Al3Mo4O20Ta in P-1, no. 2 | r2SCAN+U | largest atomic moment 0.74 μB | magnetisation 0.00 T | lead of parallel spins over the best other order -1 meV per magnetic atom